Calculated properties

Within DFT-PBEsol, the (1 0 0) NiPdGe₂ surface (No. 31) (thickness t = 5.3 Å) is found to have a surface energy of 1.41 J/m2.
The (101) surface of YTi2Ga4 (I4/mmm) (4.2 Å film) was studied in DFT-r2SCAN (remark: doubtful: it includes the strain energy of another functional's geometry), where its surface energy equals 1.51 J/m2.
Within DFT-r2SCAN, the (1 1 0) TaVC₂ surface (No. 123) (thickness t = 8.6 Å) (remark: doubtful: it includes the strain energy of another functional's geometry) is found to have a surface energy of 1.40 J/m2.
Within DFT-r2SCAN, the (112̄0) GaAlNP surface (No. 160) (thickness t = 8.7 Å) (remark: doubtful: it includes the strain energy of another functional's geometry) is found to have a surface energy of 0.44 J/m2.
the (1 1 0) C11b MoSi₂ surface (thickness t = 13.5 Å) was studied in DFT-PBE (remark: doubtful: it includes the strain energy of another functional's geometry), where its surface energy equals 2.16 J/m2.
the (1 1 0) ordered Cd₀.₅Zn₀.₅Te surface (No. 122) (thickness t = 4.5 Å) was studied in PET-OMat-S (machine-learned potential), where its surface energy equals 0.17 J/m2.
the (0 1 0) AgAl₃ surface (No. 166) (thickness t = 7.2 Å) was studied in DFT-PBEsol, where its surface energy equals 1.05 J/m2.
the (1 1 0) Na₂HgO₂ surface (No. 139) (thickness t = 4.9 Å) was studied in MACE-MPA-0 (machine-learned potential), where its surface energy equals 0.23 J/m2.
Within rVV10, the (1 1 0) TlBi surface (No. 216) (thickness t = 14.5 Å) (remark: doubtful: it includes the strain energy of another functional's geometry) is found to have a surface energy of 0.28 J/m2.
Within DFT-r2SCAN, the (1 0 0) CoPd surface (No. 59) (thickness t = 7.9 Å) (remark: doubtful: it includes the strain energy of another functional's geometry) is found to have a surface energy of 1.79 J/m2.
the (0 1 0) GaAl₂P₃ surface (No. 44) (thickness t = 5.8 Å) was studied in MACE-MPA-0+D3(BJ) (machine-learned potential), where its surface energy equals 1.11 J/m2.
The (001) surface of Sr2PdO3 (Immm) (12.7 Å film) was studied in DFT-PBEsol, where its surface energy equals 0.67 J/m2.
Within MACE-MPA-0 (machine-learned potential), the (101̄0) Ti₂NbAl₃ surface (No. 164) (thickness t = 11.7 Å) is found to have a surface energy of 1.68 J/m2.
Within DFT-r2SCAN, the (112̄0) ordered In₀.₅Al₀.₅As₀.₅Sb₀.₅ surface (No. 156) (thickness t = 13.0 Å) is found to have a surface energy of 0.53 J/m2.
the (101̄1) GeSb₂Se₄ surface (No. 166) (thickness t = 3.5 Å) was studied in DFT-r2SCAN (remark: doubtful: it includes the strain energy of another functional's geometry), where its surface energy equals 0.28 J/m2.
Within DFT-PBEsol, the (110) surface of chalcopyrite CdGeAs2 (I-42d) (4.2 Å film) is found to have a surface energy of 0.49 J/m2.
The (100) surface of InGa2Sb3 (I-4m2) (4.4 Å film) was studied in DFT-r2SCAN, where its surface energy equals 0.42 J/m2.
the (1 0 0) rutile VO₂ surface (No. 136) (thickness t = 4.5 Å) was studied in MACE-MPA-0 (machine-learned potential), where its surface energy equals 0.83 J/m2.
the (1 1 0) MoPAs surface (No. 36) (thickness t = 12.4 Å) was studied in DFT-PBE, where its surface energy equals 1.61 J/m2.
Within DFT-PBE, the (1 0 0) Y₂AlSi₂ surface (No. 71) (thickness t = 8.2 Å) is found to have a surface energy of 1.41 J/m2.
the (1 0 1) Cu₂TlTe₂ surface (No. 139) (thickness t = 3.9 Å) was studied in SevenNet-0 (machine-learned potential), where its surface energy equals 0.18 J/m2.
the (112̄0) CuAlTe₂ surface (No. 166) (thickness t = 4.0 Å) was studied in SevenNet-l3i5 (machine-learned potential), where its surface energy equals 0.02 J/m2.
The (1 1 0) facet of orthorhombic tridymite (SiO₂) (No. 20) (thickness t = 8.7 Å) was studied in DFT (LDA) (remark: doubtful: it includes the strain energy of another functional's geometry), where its surface energy equals 1.03 J/m2. When SiO2 (phase not stated) is measured, the mean surface energy is 0.287 J/m².
Within DFT-r2SCAN, the (112̄0) PbCdSSe surface (No. 156) (thickness t = 6.1 Å) is found to have a surface energy of 0.38 J/m2.
The (110) surface of chalcopyrite AgGaSe2 (I-42d) (8.6 Å film) was studied in PET-MAD-S 1.6 (machine-learned potential), where its surface energy equals 0.35 J/m2.
the (0 1 0) monoclinic ZrO₂ surface (thickness t = 5.2 Å) was studied in DFT (LDA) (remark: doubtful: it includes the strain energy of another functional's geometry), where its surface energy equals 2.63 J/m2. Experimentally, ZrO2 (monoclinic, P21/c) has a mean surface energy of 3.4 J/m² (surface enthalpy, anhydrous surface, averaged over facets, calorimetry on nanoparticles).
Within DFT-PBE, the (101̄0) InScS₃ surface (No. 194) (thickness t = 14.4 Å) is found to have a surface energy of 0.43 J/m2.
Within MACE-MPA-0 (machine-learned potential), the (1 0 0) Ag₂CuSn surface (No. 11) (thickness t = 9.8 Å) is found to have a surface energy of 0.58 J/m2.
the (0 1 0) WVO₄ surface (No. 65) (thickness t = 6.9 Å) was studied in DFT-PBE, where its surface energy equals 0.70 J/m2.
The (11-20) surface of LaYO3 (P3m1) (7.6 Å film) was studied in MS2 (remark: doubtful: it includes the strain energy of another functional's geometry), where its surface energy equals 1.15 J/m2.
the (0 1 0) AlB₂N₃ surface (No. 8) (thickness t = 5.3 Å) was studied in DFT-PBE, where its surface energy equals 1.29 J/m2.
Within DFT-r2SCAN, the (1 0 0) NaAlGe surface (No. 129) (thickness t = 8.3 Å) is found to have a surface energy of 0.65 J/m2.